{"formula": "SrLaCo2N2", "sg": "P-4m2", "case": "on the lattice of SrLaRh2N2", "xc": "HSE06 hybrid DFT", "calculated band gap [eV]": 0.0}
{"formula": "Ga2SrBa", "sg": "P4/mmm, tetragonal", "xc": "DFT-LDA", "calculated band gap [eV]": 0.0}
{"formula": "SnLa2MgO6", "sg": "R-3, rhombohedral", "case": "+1.6% [0001] uniaxial strain", "xc": "optPBE-vdW", "calculated band gap [eV]": 3.9}
{"formula": "3R-InSe", "case": "shear strain of +3.38% between the [1-100] and [11-20] directions", "experiment": "unstrained InSe (rhombohedral, R3m): band gap = 1.32 eV (indirect)", "xc": "HSE06+D3", "calculated band gap [eV]": 1.2}
{"formula": "Al3NAs2", "sg": "I-4m2, tetragonal", "case": "ε = +1.5% along [110], all other strain components zero", "xc": "HSE06 hybrid DFT", "calculated band gap [eV]": 1.0}
{"formula": "Al5AgNi4", "sg": "P4/mmm, tetragonal", "xc": "AM05", "calculated band gap [eV]": 0.0}
{"formula": "CaTa2O6", "sg": "Imm2", "experiment": "CaTa2O6 (phase not stated): band gap = 4.0 eV", "xc": "DD-RSH-CAM", "calculated band gap [eV]": 5.1}
{"formula": "Mg2TeSe", "sg": "P-4m2", "xc": "GLLB-SC", "calculated band gap [eV]": 4.0}
{"formula": "Si2Sb2Te5Se", "sg": "P1, triclinic", "xc": "optB86b-vdW", "calculated band gap [eV]": 0.4}
{"formula": "GaBaH5", "sg": "P21, monoclinic", "xc": "DD-RSH-CAM", "calculated band gap [eV]": 5.1}
{"formula": "CdZnN12", "sg": "P1, triclinic", "xc": "WC", "calculated band gap [eV]": 2.9}
{"formula": "B3AlAsSb3", "sg": "R3m", "xc": "HSE06 hybrid DFT", "calculated band gap [eV]": 0.0}